Computed values

crystal, symmetry, case, theory, remark, result
InGaNSb, R3m, +2.4% biaxial strain in the (0001) plane, DFT (PBEsol), -, D(E) averaged from about 0.2 eV below to about 0.2 eV above E_F 0.204 states/eV per atom; direction-averaged in-plane stress σ_ip (positive for tension) 2.951 GPa
orthorhombic Hf2MgO5, "Cmcm, #63", "(010) biaxial strain, ε_∥ = +1%, ε_⊥ = 0", DFT (PBE), -, theoretical electronic band gap 4.90 eV
tetragonal NbLuO4, "P-4m2, #115", -, DFT (PBEsol), doubtful: it includes the strain energy of another functional's geometry, formation energy -3.12 eV/atom
Nb3W2Mo2, Fmm2, -, PET-OMat-S (machine-learned potential), -, formation energy -0.02 eV/atom